At the r2SCAN meta-GGA level, Mn2Co3Ga in P-3m1 shows a root-mean-square displacement of manganese along the c axis at 298 K of 0.060 Å, a root mean square atomic displacement (Mn, ⊥ c, 298 K) of 0.060 Å, a root-mean-square displacement of cobalt along the c axis at 298 K of 0.062 Å, a root mean square atomic displacement (Co, ⊥ c, 298 K) of 0.062 Å, a root-mean-square displacement of gallium along the c axis at 298 K of 0.065 Å and a root mean square atomic displacement (Ga, ⊥ c, 298 K) of 0.065 Å.